Computed values

HSE06 hybrid DFT predicts that the point defect P_S in ZnCu2AsS4 in I-42m (1 in 16) (remark: doubtful: the cells may differ in a second way, such as a distortion that only some of them made, so their differences needn't come from the stated change) has a density of electronic states g(E) within roughly 0.4 eV on either side of the Fermi level of 0.115 states/eV per atom.